First-principles data

formula, symmetry, theory, remark, mixing energy relative to RhAuPb₄ and RhLiPb₄ in the I422 structure [meV atom⁻¹]
Rh₂LiAuPb₈, "P422, tetragonal", PBE, doubtful: it includes the strain energy of another functional's geometry, 3.193